Simulation summary

crystal, space group, system, theory, lattice constant a [Å], lattice constant c [Å], mean distance from the doped site to its 4 nearest neighbours [Å], change in volume per atom [%]
trigonal Ga3InSe2S2, #156, "substitutional silicon impurity at the gallium site (next to 1 In and 3 Se), 1 in every 12 substituted", PBE+D3(BJ), 3.764, 15.73, 2.437, -0.262